DFT results

[r2SCAN+rVV10] HCl-exposed hydroxylated m-HfO2(001) (starting surface 7.6 bridging OH/nm², HCl uptake 5.7 per nm²), in-plane supercell area: 1.05 nm2 (remark: a rebuilt layer, which a real surface needn't reach): shift of the vacuum level from the unmodified surface (against the potential deep in the slab) = 1.80 eV